Computed values

wurtzite AlN (space group P63mc), Sc on Al's site next to Zr on Al's site, charge 0, spin 1/2, about C1 symmetry, nucleus: Al with 4 N at 1.88 to 1.89 Å, 5.31 Å from the atom with the most spin
functional: PBEsol on HSE06 geometries
remark: the isotropic part lacks core polarization
isotropic ²⁷Al HFCC: 18.0 MHz
axial part b of the aluminum-27 hyperfine interaction (A∥ = A_iso + 2b): 0.66 MHz